Simulation summary

crystal & space group & theory & result \\
\hline
HfTcFeSb & F-43m & r2SCAN meta-GGA & average partial charge on hafnium by Bader partitioning 1.44 e; average partial charge on technetium by Bader partitioning -0.88 e; average partial charge on iron by Bader partitioning -0.38 e; average partial charge on antimony by Bader partitioning -0.18 e \\
calcium silver chromium fluoride CaAgCrF$_{6}$ & P$\bar{3}$1c & r2SCAN+U & Cr magnetic moment 2.41 μB \\
C28H26N4O10S2 & P-1 & r2SCAN+rVV10 shifted to the HSE06 gap & refractive index in the long-wavelength limit 1.92; high-frequency dielectric constant 3.67; refractive index at 589 nm 2.12; double refraction at long wavelengths 0.668; birefringence at 589 nm 1.080; E$_{onset}$ (direct absorption, α = 1/μm) 2.63 eV \\
Ba$_{2}$CuO$_{2}$F$_{2}$ & I4/mmm & r2SCAN meta-GGA & E$_{form}$ -2.78 eV atom⁻¹ \\